DFT results

- Ca3Zn4Ge2 [No. 12]: DFT-r2SCAN 450 nm reflectance 52 %, 550 nm reflectance 59 %, 633 nm reflectance 60 %, 650 nm reflectance 60 %
- ordered Sc2Mg0.5Zn0.5Ir [No. 166]: DFT-r2SCAN product of resistivity and electron mean free path along the least favourable axis 17.6 ×10⁻¹⁶ Ω m²
- MgCd4Te5 [I-4m2]: r²SCAN+rVV10 conduction-band effective mass 0.13 m₀
- CaScSe2 [No. 166]: DFT-r2SCAN bulk modulus B0 68 GPa